Calculated properties

1. SrPbCuO3 (C2/c): AM05 (remark: doubtful: it includes the strain energy of another functional's geometry) E_mix (ref. Sr2CuO3 and Pb2CuO3, both Immm) -16.66 meV atom⁻¹